Calculated properties

MoO(PO4) [P4/n] by r2SCAN+U+rVV10 → elastic constant C16 4.0 GPa
RhZn₁₃ [#12] by r2SCAN meta-GGA → elastic constant C46 -1.6 GPa
La(CN₂)F [#63] by r2SCAN meta-GGA → elastic constant C44 53.6 GPa, elastic constant C55 57.7 GPa, elastic constant C66 35.4 GPa
Cu₂Au₅In [#139] by r2SCAN meta-GGA → elastic constant C11 179 GPa, elastic constant C12 115 GPa, elastic constant C13 131 GPa, elastic constant C33 167 GPa, elastic constant C44 38.6 GPa, elastic constant C66 19.5 GPa
SrVO₃ [#2] by r2SCAN+U → elastic constant C24 24.1 GPa, elastic constant C25 6.3 GPa, elastic constant C26 1.2 GPa, elastic constant C34 20.9 GPa, elastic constant C35 -0.3 GPa, elastic constant C36 2.2 GPa
C₆H₁₆I₄N₂Pb [#14] by r2SCAN+rVV10 → elastic constant C11 15.3 GPa, elastic constant C12 10.1 GPa, elastic constant C13 10.8 GPa, elastic constant C22 26.3 GPa, elastic constant C23 14.8 GPa, elastic constant C33 18.0 GPa
C₁₂H₃₀N₄O₄ [#2] by r2SCAN+rVV10 → elastic constant C11 48.3 GPa, elastic constant C12 18.2 GPa, elastic constant C13 9.9 GPa, elastic constant C22 37.0 GPa, elastic constant C23 16.2 GPa, elastic constant C33 20.4 GPa
Cu₁₀Te₄S₁₃ [#8] by r2SCAN meta-GGA → elastic constant C44 13.3 GPa, elastic constant C55 28.9 GPa, elastic constant C66 28.7 GPa, elastic constant C15 0.5 GPa, elastic constant C25 5.7 GPa, elastic constant C35 0.1 GPa
Y8As4PSe3 [R-3m] by r2SCAN meta-GGA → elastic constant C11 155 GPa, elastic constant C12 41.0 GPa, elastic constant C13 55.3 GPa, elastic constant C33 138 GPa, elastic constant C44 71.4 GPa, elastic constant C14 -20.6 GPa
ScSbTe [#62] by r2SCAN+rVV10 → elastic constant C11 118 GPa, elastic constant C12 54.8 GPa, elastic constant C13 44.7 GPa, elastic constant C22 115 GPa, elastic constant C23 41.3 GPa, elastic constant C33 108 GPa
AgBi₂F₁₂ [#2] by r2SCAN+rVV10 → elastic constant C11 34.4 GPa, elastic constant C12 11.1 GPa, elastic constant C13 16.7 GPa, elastic constant C22 50.2 GPa, elastic constant C23 20.2 GPa, elastic constant C33 42.4 GPa
Cu₁₅Nb₂V₃S₂₀ [#111] by r2SCAN meta-GGA → elastic constant C11 101 GPa, elastic constant C12 17.6 GPa, elastic constant C13 17.6 GPa, elastic constant C33 100 GPa, elastic constant C44 21.2 GPa, elastic constant C66 21.3 GPa
Sc₃Ge₂ [#148] by r2SCAN meta-GGA → elastic constant C11 182 GPa, elastic constant C12 46.8 GPa, elastic constant C13 40.5 GPa, elastic constant C33 118 GPa, elastic constant C44 45.1 GPa, elastic constant C14 2.3 GPa
C₉H₁₀N₄O₄ [#2] by r2SCAN+rVV10 → elastic constant C45 6.0 GPa, elastic constant C46 1.8 GPa, elastic constant C56 2.2 GPa
Ag₂FeGeS₄ [#82] by r2SCAN meta-GGA → elastic constant C16 -0.7 GPa
MnNi₆Rh₂ [#12] by r2SCAN meta-GGA → elastic constant C46 -0.4 GPa
MgZn2Mn3O8 [P1] by r2SCAN+U → elastic constant C24 -4.7 GPa, elastic constant C25 10.8 GPa, elastic constant C26 -27.3 GPa, elastic constant C34 -43.0 GPa, elastic constant C35 -3.4 GPa, elastic constant C36 2.0 GPa
Sr₃Ag₃In₈ [#71] by r2SCAN meta-GGA → elastic constant C44 35.3 GPa, elastic constant C55 28.1 GPa, elastic constant C66 39.1 GPa
Sc₂Cu₃Ag [#99] by r2SCAN meta-GGA → elastic constant C11 135 GPa, elastic constant C12 96.9 GPa, elastic constant C13 83.8 GPa, elastic constant C33 175 GPa, elastic constant C44 46.2 GPa, elastic constant C66 92.2 GPa
Y4SnTe3 [I4/mmm] by r2SCAN+rVV10 → elastic constant C11 169 GPa, elastic constant C12 16.0 GPa, elastic constant C13 16.3 GPa, elastic constant C33 150 GPa, elastic constant C44 22.5 GPa, elastic constant C66 23.5 GPa
Er₂Pd₂Pb [#127] by r2SCAN meta-GGA → elastic constant C11 140 GPa, elastic constant C12 72.9 GPa, elastic constant C13 75.5 GPa, elastic constant C33 125 GPa, elastic constant C44 35.5 GPa, elastic constant C66 32.8 GPa
Y5Zn2Te2 [Cmce] by r2SCAN+rVV10 → elastic constant C44 36.2 GPa, elastic constant C55 39.2 GPa, elastic constant C66 25.8 GPa
Ca₂Pd₃As [#166] by r2SCAN meta-GGA → elastic constant C11 156 GPa, elastic constant C12 64.5 GPa, elastic constant C13 66.5 GPa, elastic constant C33 153 GPa, elastic constant C44 20.8 GPa, elastic constant C14 1.9 GPa
Zr6CuO [P-1] by r2SCAN meta-GGA → elastic constant C44 56.5 GPa, elastic constant C55 46.3 GPa, elastic constant C66 47.5 GPa, elastic constant C14 -10.2 GPa, elastic constant C15 -7.6 GPa, elastic constant C16 10.2 GPa
YVPd₆ [#123] by r2SCAN meta-GGA → elastic constant C11 222 GPa, elastic constant C12 123 GPa, elastic constant C13 121 GPa, elastic constant C33 225 GPa, elastic constant C44 82.7 GPa, elastic constant C66 86.9 GPa
Cr3C2 [Cmcm] by r2SCAN meta-GGA → elastic constant C44 157 GPa, elastic constant C55 123 GPa, elastic constant C66 160 GPa
In2AlAs3 [I-4m2] by r2SCAN+rVV10 → elastic constant C11 117 GPa, elastic constant C12 29.0 GPa, elastic constant C13 51.1 GPa, elastic constant C33 93.3 GPa, elastic constant C44 43.1 GPa, elastic constant C66 22.0 GPa
Bi₂Cu₂ScO₄Se₂ [#139] by r2SCAN+rVV10 → elastic constant C11 168 GPa, elastic constant C12 94.5 GPa, elastic constant C13 40.4 GPa, elastic constant C33 101 GPa, elastic constant C44 34.8 GPa, elastic constant C66 82.5 GPa
SrAlSiN₃ [#4] by r2SCAN meta-GGA → elastic constant C46 16.9 GPa
BaAu₂SiSeS₃ [#1] by r2SCAN+rVV10 → elastic constant C45 -0.5 GPa, elastic constant C46 -0.2 GPa, elastic constant C56 2.5 GPa
In₃MoO₇ [#4] by r2SCAN+U → elastic constant C44 78.6 GPa, elastic constant C55 75.6 GPa, elastic constant C66 69.2 GPa, elastic constant C15 -15.1 GPa, elastic constant C25 16.6 GPa, elastic constant C35 -1.7 GPa
Mg₂Ni₂Ge [#71] by r2SCAN meta-GGA → elastic constant C44 31.8 GPa, elastic constant C55 39.6 GPa, elastic constant C66 86.6 GPa